r2SCAN+rVV10 gives a free-standing (001) slab of polar orthorhombic (Pca21) HfO₂ with 6 cation layers (polar axis c, with 1 × (F⁻ added on the positive face and O replaced by F on the negative face) per 26 Å² cell) (remark: not checked against measurements; rough, as the bare film leaves this phase) a per-pair energy of placing charges on the bare film's surfaces by reaction with HF and elimination of H₂O (negative means energetically favourable) of -1.688 eV.

PBEsol on r2SCAN+rVV10 geometries predicts that a free-standing (101) slab of polar orthorhombic (Pca21) ZrO₂ with 8 cation layers (polar axis c, with 4 H2O taken up on each face per 37 Å² cell) (remark: the same calculation in r2SCAN+rVV10 missed its lab check; includes the effect of the field from its faces' net charge; it may have no barrier to the lower form; only metastable) has a [E(slab + n H₂O) − E(bare slab) − n E(H₂O)]/n of -1.274 eV.

HSE06 on r2SCAN+rVV10 geometries predicts that a free-standing (001) slab of polar orthorhombic (Pca21) Hf₀.₅Zr₀.₅O₂ with 4 cation layers (polar axis c, Hf and Zr in alternate planes, with 2 × (O replaced by 2 F) on each face per 26 Å² cell, faces named by its polarization as cut) (remark: not checked against measurements; the film left that phase as it relaxed, and what it became depends on the search; rough, as the bare film leaves this phase) has a surface reaction energy for HF on the bare film, per O swapped for 2 F with H₂O eliminated (negative if downhill) of -2.364 eV.